Compound, Space group, Case, Functional, Result
ThCaRb2Se4, "P2/m, monoclinic", -, PET-MAD-S 1.6+D3(BJ) (machine-learned potential), volume per atom 31.8 Å3/atom
cesium iodate, "R3m, rhombohedral", constrained to the RbIO3 lattice, DFT-PBEsol, wavenumber of the lowest-lying optical phonon at the Brillouin zone centre (negative if imaginary) 95.58 1/cm
TlLi2AsS4, "I-42m, tetragonal", -, DFT-PBEsol, volume per atom 21.7 Å3/atom
Hg2Mg2Se3Te, "P3m1, trigonal", "(0001) biaxial strain, ε = +1%", DFT (LDA), volume per atom 29.0 Å3/atom
Pt3SSe2Te3, "P3m1, trigonal", +3% axial strain along [1-100] at fixed cross-section, r2SCAN+D3(BJ), DOS within ~0.2 eV of EF 0.291 states/eV per atom; energy difference ΔE with respect to the unstrained lattice 10.16 meV/atom; σ_uniaxial (tensile > 0) 4.741 GPa
Sn2Cr, "I4/mmm, tetragonal", -, optB88-vdW, E_f 0.42 eV atom⁻¹
Ga2AlNSb2, Imm2, -, hybrid DFT (HSE06), DOS within ~0.2 eV of EF 0.088 states/eV per atom
Fe2NiSi, Imm2, -, DFT (r2SCAN), DOS within ~0.4 eV of EF 0.451 states/eV per atom; near-EF spin polarization -22.17 %; highest phonon frequency at q = 0 for the cell used in the calculation 337.9 1/cm; largest single-site spin moment (m_max) 2.923 μB